GaAlTeO6 (space group P42nm) was studied in r2SCAN (remark: signs depend on the cell's orientation), where its piezoelectric stress coefficient e$_{15}$ equals 0.03 C/m2, its piezoelectric stress coefficient e$_{31}$ equals 0.01 C/m2 and its piezoelectric stress coefficient e$_{33}$ equals 0.01 C/m2.